Computed values

ZrSnO4 in Cmmm
functional: rigid-ion Morse (force field)
mean atomic volume: 12.4 A^3/atom

RbK3Zn2Se4 in Cm
functional: DFT-PBEsol
lowest optical phonon frequency at Γ (imaginary shown as negative): 61.42 cm⁻¹
one-third of the trace of the high-frequency dielectric tensor: 4.400
direction-averaged n(0): 2.098